Simulation summary

1. interstitial Sc atom in porous organosilicate glass (SiCOH) with two methyls per three Si atoms, q = 0, ensemble mean over amorphous models, lowest-energy site in each: r2SCAN+rVV10 on r2SCAN geometries (remark: not checked against measurements; the glass is a bond-switching model) solution energy relative to bulk Sc 1.01 eV, solution energy with a gas-phase Sc atom as reference -3.19 eV